Within r2SCAN+U, monoclinic CrMnTeO6 in C2/c is found to have a shortest Te–O bond length of 1.89 Å, a shortest Cr–O bond length of 1.95 Å and a shortest Mn–O bond length of 2.01 Å.

Within r²SCAN, monoclinic CoCaSi2 in P2_1/m is found to have a stiffness matrix element C11 of 231 GPa, a stiffness matrix element C12 of 64.8 GPa, a stiffness matrix element C13 of 46.2 GPa, a stiffness matrix element C22 of 210 GPa, a stiffness matrix element C23 of 72.6 GPa and a stiffness matrix element C33 of 195 GPa.

Within r²SCAN, orthorhombic FeLa3 in Cmcm is found to have a La 5d orbital occupancy per atom of 2.4, an occupied La 5d band centre relative to E_F of -1.18 eV, a La 4f orbital occupancy per atom of 0.1, an occupied La 4f band centre relative to E_F of -0.93 eV, a Fe 3d orbital occupancy per atom of 6.7 and an occupied Fe 3d band centre relative to E_F of -2.34 eV.

Within r²SCAN, orthorhombic CuMnP in Pnma is found to have an average Bader volume per Mn atom of 11.1 Å3, an average Bader volume per Cu atom of 11.4 Å3 and an average Bader volume per P atom of 17.9 Å3.

Gd-211 (Gd211) was studied in r²SCAN, where its incompressibility equals 127 GPa.

monoclinic MnBiS2Br in C2/m was studied in r²SCAN, where its Bi 6s orbital occupancy per atom equals 1.9, its normalized first moment of the occupied Bi 6s projected density of states about the VBM equals -10.49 eV, its Bi 6p orbital occupancy per atom equals 2.2, its Mn 3d orbital occupancy per atom equals 5.3, its normalized first moment of the occupied Mn 3d projected density of states about the VBM equals -2.73 eV and its S 3p orbital occupancy per atom equals 4.8.

Within r²SCAN, tetragonal PdRh2Sc3 in P4/mmm is found to have a formation energy of -1.0 eV per atom.

trigonal AlCr8Ta2Hf in P3m1 was studied in r²SCAN, where its Hf 5d orbital occupancy per atom equals 3.1, its occupied Hf 5d band centre relative to E_F equals -2.11 eV, its Ta 5d orbital occupancy per atom equals 3.9, its occupied Ta 5d band centre relative to E_F equals -2.14 eV, its Cr 3d orbital occupancy per atom equals 5.2 and its occupied Cr 3d band centre relative to E_F equals -1.86 eV.

Within r2SCAN+U, LiV(PO4)F in P-1 is found to have a shortest P–O bond length of 1.53 Å, a shortest Li–F bond length of 1.88 Å and a shortest V–O bond length of 1.94 Å.

Within r²SCAN, monoclinic MoVSb4 in Cm is found to have a shear modulus of 66.4 GPa, an elastic modulus (E) of 161 GPa, a Poisson's ratio of 0.21, a density of 8.18 g/cm3, a B of 92.0 GPa and a universal anisotropy index A^U of 0.25.

Within r²SCAN, orthorhombic AuFr in Cmcm is found to have a nearest-neighbour Au–Au distance of 2.92 Å and a shortest Fr–Au bond length of 3.65 Å.

NaMnF3 in Pnma was studied in r2SCAN+U, where its B/G ratio equals 2.33, its speed of sound (longitudinal) equals 5.44 km/s, its transverse acoustic velocity equals 2.84 km/s, its Debye velocity equals 3.18 km/s, its Debye temp. equals 407 K and its amorphous limit of the lattice thermal conductivity equals 1.1 W/mK.